Simulation summary

Compound  Case  Theory  Remark  Fraction of the bulk polar displacement present at the slab centre, along the bulk polar direction [%]  in-plane cation–anion polar displacement magnitude δ∥ at the film center [angstrom]  Surface-normal component of the polar displacement at mid-thickness (cations vs. anions, toward the positive face) [angstrom]
isolated slab with 5 metal-atom layers built from bulk ferroelectric Pca21 HfO2 in the (111) orientation  polar axis c, 1×2 cell, with 1 × (OH⁻ added on the positive face and H⁺ added on the negative face) per 90 Å² cell  r2SCAN+rVV10  not checked against measurements  90  0.227  0.125
a free-standing (111) film of 5 cation layers cut from polar orthorhombic (Pca21) ZrO2  polar axis c, with 1 HF taken up on each face per 46 Å² cell  r2SCAN+rVV10  not checked against measurements; it may have no barrier to the lower form; only metastable  74  0.213  0.070
a free-standing (100) film of 4 cation layers cut from polar orthorhombic (Pca21) Hf0.5Zr0.5O2  polar axis c, Hf and Zr in alternate planes, with 2 × (O replaced by 2 F) on each face per 26 Å² cell  r2SCAN+rVV10  not checked against measurements  101  0.291  0.006